Computed values

We ran r2SCAN on the Li2Y4InGe4 (001) surface (C2/m) and found that its surface energy is 0.87 J/m^2.
We ran HSE06 on Sn2Te3 (Pnma) and found that its V/N is 33.7 Å3/atom.
We ran r2SCAN on Cu2ZnSnTe3Se (Cm) and found that its magnetization M is 0.00 μ_B/atom.
We ran HSE06 on Be2PN3 (Cmc21) and found that its a-axis lattice thermal conductivity at 300 K (BTE, HSE06) is 102.76 W/(m·K), its BTE-calculated LTC along the b axis at 300 K using HSE06 is 117.64 W/(m·K), its lattice thermal cond. κ_latt ∥ c (T = 300 K, HSE06, Boltzmann eq.) is 143.78 W/(m·K), its phonon MFP at 50% of cumulative κL at 300 K from the HSE06 Boltzmann transport equation is 139.6 nm, its κL,avg (300 K, isotopically pure, BTE, HSE06) is 121.62 W/(m·K) and its four-phonon scattering fraction for heat-carrying phonons at 300 K (BTE, HSE06) is 2.6 %.
We ran r2SCAN, from the optical spectrum on Pt5InP (P4/mmm) and found that its free-carrier plasma energy is 3.48 eV.
We ran r2SCAN on MgZn3S4 (P-43m) and found that its mass per unit volume is 3.57 g/cm³, its signed distance to the hull of all other phases (positive above) is 18 meV per atom and its energy of cohesion is 3.37 eV per atom.
When Mg5SeS4 (I4/mmm) is calculated with r2SCAN, the mass per unit volume is 3.00 g/cm³, the signed distance to the hull of all other phases (positive above) is 13 meV per atom and the energy of cohesion is 3.91 eV per atom.
We ran r2SCAN on InSbS (C2/m) and found that its r2SCAN electron-phonon coupling constant λ at a doping of 0.05 holes per atom is 0.434, its Allen–Dynes log-average phonon frequency (0.05 holes/atom, r2SCAN) is 4.6 meV, its superconducting Tc from an anisotropic r2SCAN calculation at a hole concentration of 0.05 per atom is 0.5 K and its superconducting critical temperature Tc at a hole concentration of 0.05 per atom in r2SCAN is 0.3 K.
When the Y2Ge2O7 (010) surface (P21/c) is calculated with r2SCAN, the ionisation energy is 6.72 eV.
When Ta2Ni3Se8 (Pbam) (temperature: 300, carriers: holes, doping: 19) is calculated with r2SCAN, the P-wave modulus (AMSET input) is 65 GPa.
We ran HSE06, of the electrons alone, at long wavelengths on thortveitite-type In2Ge2O7 (C2/m) and found that its double refraction is 0.052 and its refractive index (RI) is 1.839.
We ran r2SCAN on the Ti4V3 (11-3) surface (P21/m) and found that its E_vac − EF is 4.26 eV.
We ran r2SCAN+U on V2Si2O7 (P-1) and found that its MFP above which phonons contribute half of κL at 300 K from the Boltzmann transport equation with r²SCAN+U is 25.7 nm and its four-phonon contribution to the total scattering rate of heat-carrying phonons at 300 K (BTE, r2SCAN+U) is 14.1 %.
When Mg3Hg2Se5 (I-4m2) is calculated with r2SCAN, the mass per unit volume is 5.25 g/cm³, the signed distance to the hull of all other phases (positive above) is 14 meV per atom and the energy of cohesion is 2.85 eV per atom.
We ran HSEsol on LaGaTe2 (Cmcm) and found that its calculated energy gap is 0.00 eV.
We ran r2SCAN+D4 on LaV3O9 (P21/m) and found that its ΔHf is -2.88 eV per atom.